First-principles data

Ti2InAl (I-4m2) by WC -> E_f -0.26 eV atom⁻¹
Zr3CoPtNiAl3 (No. 174) by r²SCAN -> mean atomic volume 16.4 Å^3/atom
K2PtSe2 (No. 71), under +0.75% shear between [100] and [010] by PBEsol (remark: without LO-TO splitting) -> highest-frequency Γ mode without LO–TO splitting 220 cm^-1
In5Ga2Sb7 (No. 119) by SG4 (remark: doubtful: it includes the strain energy of another functional's geometry) -> E_f -0.02 eV atom⁻¹